amorphous Si3N4 with 4.3 NH2 and 4.3 NH per nm², reaction [C5HF6O2]* + HfCp(NMe2)3 → NMe2* + [C5HF6O2]Hf(C5H5)(NMe2)2 (HfCp(NMe2)3 = (cyclopentadienyl)tris(dimethylamido)hafnium) at a full inhibitor layer of hexafluoroacetylacetone (enol) (bound by Hhfac + NH2* → C5HO2F6* + NH3; 1.7 per nm²), 1.16 nm² cell, gas at 10 Pa by transition-state theory on HSE06-D3(BJ)//r2SCAN+rVV10 (remark: not checked against measurements; a higher saddle may lie on the way; its edge-sharing tetrahedra may be unusually reactive; one patch of a glass that a learned potential made; the slab has a lower form; with estimated vibrations) => log10 of the net rate per site in s⁻¹, ignoring competing reactions (150 °C) -37.9, log10 of the net rate per site in s⁻¹, ignoring competing reactions (250 °C) -31.5, log10 of the net rate per site in s⁻¹, ignoring competing reactions (350 °C) -27.1